First-principles data

Sn3Ge3N8 (space group Pm), Ga substituting for Sn (site 2 of 3), 1 in 6 / DFT-LDA / energy of substitution: -0.12 eV
WMoS2Se2 (space group P-6m2), Sb substituting for W, 1 in 4 / DFT-LDA (remark: doubtful: it includes the strain energy of another functional's geometry) / energy of substitution: 5.04 eV